Lu2Cu(SO4)2(TeO3)2 [P-1]; r²SCAN; elastic constant C24: -2.3 GPa; elastic constant C25: 4.0 GPa; elastic constant C26: 17.7 GPa; elastic constant C34: -0.6 GPa; elastic constant C35: -6.3 GPa; elastic constant C36: -1.4 GPa
NH4CaBr3 [P21]; r²SCAN+rVV10; valence band DOS mass: 2.7 m₀; effective density of states for holes at T = 300 K: 1.1e+20 cm⁻³; splitting of the top two valence bands: 0.01 eV
CaLaO₆Pu [No. 163]; r²SCAN+U; formation energy relative to the convex hull: 71 meV per atom; mass density: 6.14 g/cc
SrMoO3(HAsO4)·H2O [C2/c]; r²SCAN; electric field gradient Vzz at Sr: 3.41 ×10²¹ V/m²; EFG asymmetry parameter η at the Sr site: 0.74; magnitude of the Sr quadrupole coupling constant: 25.1 MHz; maximum strontium nuclear quadrupole resonance (NQR) frequency: 4.00 MHz; electric field gradient Vzz at Mo: 10.3 ×10²¹ V/m²; EFG asymmetry parameter η at the Mo site: 0.71
CmTaO₄ [No. 15]; r²SCAN; VB1–VB2 splitting in the spin channel of the VBM: 0.10 eV
Co₃LaO₆ [No. 12]; r²SCAN+U; average Bader volume of La: 20.3 Å^3; average Bader volume of Co: 7.2 Å^3; average Bader volume of O: 12.4 Å^3
Y2Ni3IrGa4 [P-4m2]; r²SCAN; interband contribution to ε2 at 0.5 eV: 74; interband contribution to ε2 at 0.75 eV: 45; interband contribution to ε2 at 1 eV: 32; interband contribution to ε2 at 1.25 eV: 24; interband contribution to ε2 at 1.5 eV: 19; interband contribution to ε2 at 2 eV: 16
AlAu₂InTe₄ [No. 82]; r²SCAN+rVV10; mean atomic volume: 31.1 A^3/atom